Computed values

rev-vdW-DF2 predicts that solid Ti(C12H26N2O2)(OiPr)2 (C12H26N2O2 has SMILES CN(CCN(C)CC(C)(C)[O-])CC(C)(C)[O-]) (molecular crystal, space group P-1, 2 formula units per primitive cell) has a ρ of 1.192 g/cm³.
r2SCAN+rVV10 gives HfO2:Ba (Pca2₁, 6.25% cation-site substitution, 3.12% of O sites vacant for charge balance) ((001) epitaxial film, +2% biaxial strain, alloy modeled by one Hf30Ba2O62 SQS) a mass density of 9.891 g/cm³ and an effective IR-active phonon frequency of 271 cm^-1.
r2SCAN+rVV10 predicts that Sn-substituted Pca2₁ ZrO2, 25% of cation sites (σ = 0, single SQS configuration, Zr24Sn8O64) has a mass density of 6.305 g/cm³ and an effective IR-active phonon frequency of 288 cm^-1.
r2SCAN+rVV10 predicts that tetragonal (P42/nmc) ZrO2 with Mg on 3.12% of the cation sites and compensating vacancies on 1.56% of the O sites (clamped to the polar phase's (001) plane at -2% biaxial strain, in its own lowest orientation, one quasi-random Zr31MgO63 cell) has a mass density of 6.127 g/cm³ and an effective IR-active phonon frequency of 243 cm^-1.
r2SCAN+rVV10 predicts that hexagonal wurtzite Zn0.67Mg0.33O having Na on 4.17% of its cation sites and compensating vacancies on 2.08% of its O sites (σ = 0, single SQS configuration, Zn30Mg16Na2O47) has a mass density of 4.588 g/cm³, an effective polar phonon frequency perpendicular to the c axis of 438 cm^-1 and an effective polar phonon frequency along c of 389 cm^-1.
r2SCAN+rVV10 predicts that wurtzite AlN with 37.5% Sc on the cation sublattice (σ = 0, single SQS configuration, Al30Sc18N48) has a mass density of 3.399 g/cm³, an effective polar phonon frequency perpendicular to the c axis of 609 cm^-1 and an effective polar phonon frequency along c of 487 cm^-1.
r2SCAN+rVV10 predicts that polar orthorhombic ZrO2 whose cation sites are 6.25% La and 3.12% Ce, with 1.56% of the O sites vacant to compensate (σ = 0, single SQS configuration, Zr29La2CeO63) has a mass density of 6.070 g/cm³ and an effective IR-active phonon frequency of 285 cm^-1.
r2SCAN+rVV10 predicts that monoclinic (P21/c) ZrO2 with Ti on 6.25% of the cation sites (clamped to the polar phase's (111) plane at +3% biaxial strain, in its own lowest orientation, one quasi-random Zr30Ti2O64 cell) has a mass density of 5.876 g/cm³ and an effective IR-active phonon frequency of 326 cm^-1.
rev-vdW-DF2 predicts that solid Hf(C5Me5)(iPr-famd)Cl2 (molecular crystal, space group P212121, 4 formula units per primitive cell, hypothetical packing copied from the Zr analogue, an ordered model of a disordered crystal) has a ρ of 1.714 g/cm³, a shortest unit-cell edge of 9.289 Å, an intermediate lattice parameter of 14.162 Å and a largest of the lattice parameters a, b and c of 15.078 Å.
rev-vdW-DF2 predicts that solid C4H9F3Ge (SMILES [CH3][Ge]([CH3])([CH3])[C](F)(F)F) (molecular crystal, P21/m symmetry, primitive-cell Z = 2, hypothetical structure with the Si analogue as template) has a ρ of 1.682 g/cm³, a length of the unique-axis lattice vector of 9.384 Å and a lowest zone-centre optical phonon wavenumber of 32 cm^-1.
r2SCAN+rVV10 gives P42/nmc tetragonal ZrO2, Sm on 6.25% of cation sites, compensating O vacancies on 1.56% of O sites (σ = 0, single SQS configuration, Zr30Sm2O63) a mass density of 6.194 g/cm³ and an effective IR-active phonon frequency of 223 cm^-1.
rev-vdW-DF2 predicts that solid Zr(C5H15N2Si)3Cl (C5H15N2Si has SMILES CN(C)[N-][Si](C)(C)C) (crystalline molecular solid, P21/c symmetry, primitive-cell Z = 4) has a ρ of 1.226 g/cm³ and a length of the unique-axis lattice vector of 10.171 Å.
r2SCAN gives amorphous Ta50Si20N30 (remark: not checked against measurements; a learned potential made the glass) a density of 12.28 g/cm³ and a rough bulk modulus of 220 GPa.
r2SCAN+rVV10 predicts that P21/c Hf0.5Zr0.5O2 with 3.12% of the cations replaced by Y and 3.12% by Ta (σ = 0, single SQS configuration, Hf15Zr15YTaO64) has a mass density of 7.988 g/cm³ and an effective IR-active phonon frequency of 345 cm^-1.
r2SCAN+rVV10 gives wurtzite GaN with 16.7% Gd on the cation sublattice ((0001) epitaxial film, 0% biaxial strain, alloy modeled by one Ga40Gd8N48 SQS) a mass density of 6.613 g/cm³, an effective polar phonon frequency perpendicular to the c axis of 510 cm^-1 and an effective polar phonon frequency along c of 461 cm^-1.
r2SCAN+rVV10 gives wurtzite Zn0.67Mg0.33O with Al on 12.5% of the cation sites and compensating vacancies on 6.25% of the cation sites (stress-free, one quasi-random Zn23Mg16Al6O48 cell) a mass density of 4.272 g/cm³, an effective polar phonon frequency perpendicular to the c axis of 447 cm^-1 and an effective polar phonon frequency along c of 386 cm^-1.
r2SCAN+rVV10 gives ferroelectric ZrO2 (space group Pca2_1) with yttrium on 12.5% of the cation sites filling contiguous a-normal cation layers in succession and compensated by vacancies on 3.12% of the oxygen sites (variable-cell relaxation to zero stress, Zr28Y4O62 supercell) (remark: the polar phase is strongly distorted) a mass density of 5.884 g/cm³ and an effective IR-active phonon frequency of 264 cm^-1.
PBEsol gives randomly placed B atoms on Si sites in TiSi2 in Fddd, orthorhombic (18% of Si sites, equivalent to 11.9 per 100 total lattice sites) a ρ of 4.11 g/cm³ and a ΔV/V_0 vs. the defect-free crystal with equal site count (uncertainty ≥ 0.5 percentage points) of -4.3 %.
r2SCAN+rVV10 gives tetragonal (P42/nmc) Hf0.5Zr0.5O2 doped with 6.25 at.% Ce (cation basis) (in-plane lattice fixed to the polar phase's (001) plane at -3% biaxial strain, most stable orientation of this phase, one Hf15Zr15Ce2O64 special quasirandom structure) a mass density of 8.411 g/cm³ and an effective IR-active phonon frequency of 213 cm^-1.
r2SCAN+rVV10 gives P21/c Hf0.5Zr0.5O2 with 6.25% of the cations replaced by La and 6.25% by Ta (in-plane lattice fixed to the polar phase's (001) plane at -2% biaxial strain, most stable orientation of this phase, one Hf14Zr14La2Ta2O64 special quasirandom structure) a mass density of 8.183 g/cm³ and an effective IR-active phonon frequency of 337 cm^-1.
rev-vdW-DF2 gives solid Ru(C18H30)(cod) (C18H30 has SMILES CCc1c(CC)c(CC)c(CC)c(CC)c1CC) (crystalline molecular solid, P-1 symmetry, primitive-cell Z = 2) a ρ of 1.397 g/cm³.
RPBE on rescaled r2SCAN cells gives a-Ta50N32O18 (NM calculation) (remark: not checked against measurements; a learned potential made the glass) a mass density of 12.74 g/cm³.
rev-vdW-DF2 predicts that solid Cr(C8H10)(CO)3 (C8H10 has SMILES Cc1cccc(C)c1) (crystalline molecular solid, P21/m symmetry, primitive-cell Z = 2) has a ρ of 1.564 g/cm³, a length of the unique-axis lattice vector of 12.752 Å and a lowest zone-centre optical phonon wavenumber of 31 cm^-1.
r2SCAN+rVV10 gives Ce-substituted Pca2₁ HfO2, 3.12% of cation sites (σ = 0, single SQS configuration, Hf31CeO64) a mass density of 10.421 g/cm³ and an effective IR-active phonon frequency of 307 cm^-1.